Computed values

rhombohedral PbKSeI (R3m) by GGA-PBEsol => elastic modulus C33 39.33 GPa, elastic modulus C44 17.87 GPa, polycrystalline Poisson's ratio ν (Hill average) 0.285, polycrystalline longitudinal sound velocity 2.805 km s⁻¹, transverse sound velocity vt of the polycrystalline aggregate 1.539 km s⁻¹, Debye characteristic temperature from elastic data 156.5 K
monoclinic Cu2SiS3, +3% biaxial strain in the (001) plane, other dimensions held by GGA-PBEsol (remark: without LO-TO splitting) => top zone-centre optical mode 504 cm^-1
PdAuPtSn2 (P3m1) by GGA-PBEsol => atomic volume 19.3 Å³ per atom
rhombohedral SnSc2MgO6 (R3), at 12 GPa by GGA-PBEsol (remark: without LO-TO splitting) => top zone-centre optical mode 684 cm^-1
tetragonal AgHfSc2 (P4/mmm) by OFR2 => D(E) averaged from about 0.2 eV below to about 0.2 eV above EF 1.073 states/eV per atom, mean magnitude of the group velocity on the Fermi surface 2.688 10⁵ m/s
rhombohedral Zn3Sr2Ge (R-3m) by HSE => D(E) averaged from about 0.2 eV below to about 0.2 eV above EF 0.474 states/eV per atom
trigonal ZrY2N3 (P-3m1) by HSE => bulk modulus K 204 GPa
orthorhombic Ag2ZrY (Amm2) by AM05 => D(E) averaged from about 0.2 eV below to about 0.2 eV above EF 1.272 states/eV per atom, mean magnitude of the group velocity on the Fermi surface 1.969 10⁵ m/s